crystal & symmetry & system & method & result & experiment \\
\hline
10H-zinc sulphide & - & +2.4% [0001] uniaxial strain & DFT-PBE & unit-cell edge length a 3.828 Å; unit-cell edge length c 32.20 Å; volumetric mass density 3.959 g/cm3; average nearest-neighbor distance 2.362 Å; min. Zn–1NN distance 2.362 Å; longest Zn bond length in the first coordination shell 2.390 Å & unstrained ZnS (wurtzite 10H, P63mc): a = 3.824, c = 31.2 Å; unstrained ZnS (wurtzite, P63mc): density = 4088 kg/m³, or 4.088 g/cm³ (298 K) \\
Li8 Ni1 Sb3 & P63/mcm & - & DFT-PBE & unit-cell edge length a 7.752 Å; unit-cell edge length c 8.089 Å & - \\